Calculated properties

formula & case & method & remark & defect concentration nd that lowers κL by 10% at room temperature [per cm³] & defect concentration nd that lowers κL by 50% at room temperature [per cm³] \\
\hline
GaSb & Ta substituting for Ga (Ta_{Ga}), charge state 0, 2 unpaired spins & PBEsol (partly with r2SCAN force constants) + T-matrix and Boltzmann transport & the same calculation in r2SCAN missed its lab check; leaves out scattering by the defect's spin or reorientation; the host's gap nearly or wholly closes in this functional; sensitive to a small gap between the defect's levels & 3.9e+18 & 8.3e+19 \\